Computed values

A surface Zr atom (bonded to 6 O, and to N of the adsorbate; 1.5 Å below the adsorbate-free surface's top heavy atom) beside the adsorbed product of the step O-Zr(C5H5)(NMe2)2* + O3 → O-Zr(C5H5)(NMe2)(NMeCH2-OOOH)* (earlier: ZrCp(NMe2)3 binds at O-H and loses NMe2 as HNMe2) on hydroxylated monoclinic ZrO2(-111), with 4.5 bridging OH per nm² (coverage 0.75 per nm²) was studied in HSE06 ΔSCF on r2SCAN+rVV10 geometries (remark: its lab check passed, but had no case like this; its calibration, in a metal, may not carry over; the product may have lower forms; less sure for a transition metal in a compound), where its BE(Zr 3d5/2) relative to E_vac of the surface prior to adsorption (single-line experimental calibration) equals 185.88 eV.